Simulation summary

Crystal; Space group; Method; Cell volume per atom [Å³/atom]
TiIn3; I4/mmm, tetragonal; r2SCAN; 21.0
Hf2ZnN; R-3m, rhombohedral; PET-OMat-S (machine-learned potential); 15.6